Calculations on TaRu3 (I4/mmm, no. 139) (on the lattice of WRu3) with GGA-PBEsol yield a basal-plane resistivity scaling figure of merit (ρ0λ) of 5.618 10⁻¹⁶ Ω m² and a (ρλ)_c of 5.567 10⁻¹⁶ Ω m². With r²SCAN, we obtain for LiZrRhSn (F-43m, no. 216) a lattice parameter a of 6.442 angstrom, a density of 7.945 g/cm^3, an average nearest-neighbor distance ⟨dNN⟩ of 2.789 angstrom, a minimum first-shell distance around Sn of 2.789 angstrom and a longest Sn bond length in the first coordination shell of 2.789 angstrom. With HSE, we obtain for MgAu2GeS4 (I-4) a calculated band gap Eg of 1.27 eV. Calculations on IrNi (Pm-3m) (on the lattice of IrAl) with MACE-MPA-0 (machine-learned potential) (remark: without LO-TO splitting) yield a top zone-centre optical mode of 175 cm^-1.